[r²SCAN, for one domain at 0 K] wurtzite MgTe in P63mc: absolute c-axis piezoelectric strain coefficient d_33 = 6.3 pC/N
[r2SCAN] cubic Ru2ZrSi in Fm-3m: incompressibility = 236 GPa
[r2SCAN] tetragonal Ir4BeSi2 in P4/mmm: volume per atom = 13.0 Å³ per atom
[r2SCAN] monoclinic KFeS2 (potassium dithioferrate) in C2/m, (001) slab: surface energy per unit area = 0.16 J/m^2
[r2SCAN] wurtzite aluminum antimonide, (10-10) slab: IP = 5.04 eV [lab value: AlSb (phase not stated): ionisation energy = 5.22 eV (photothreshold)]
[evGW0 from r²SCAN] orthorhombic YAlSeS2 in Pnma: minimum vertical QP gap in eigenvalue-only self-consistent GW with fixed W (evGW0) = 3.46 eV
[r²SCAN+rVV10] trigonal Pb3BiTe2 in P-3m1: modulus of elasticity in shear = 10 GPa, Young's modulus E = 27 GPa
[Meep, on r²SCAN] V3O8 in Cmmm: wire-grid PER at 365 nm = 25.0 dB, 365 nm transmittance as a wire-grid polarizer = 66 %